First-principles data

| Crystal | Symmetry | Theory | Result |
|---|---|---|---|
| Ra2BaPoO6 | C2/m | r²SCAN | cell volume per atom 18.6 Å³ per atom |
| Mo₂Ni₃P | P6₃/mmc, No. 194 | r²SCAN | cell volume per atom 11.8 Å³ per atom |
| ThSnTe | P4/nmm | r²SCAN | G-modulus 44 GPa; modulus of elasticity 110 GPa |
| AgPb2SbSe4 | Cmmm | r2SCAN+rVV10 | formation energy -0.40 eV per atom |